First-principles data

Task: estimate the PET-OMat-S (machine-learned potential) result for Sc2B2SbP3 (Fmm2) (remark: without LO-TO splitting).
Answer: highest phonon wavenumber at q = 0 (without LO–TO splitting) 688 cm^-1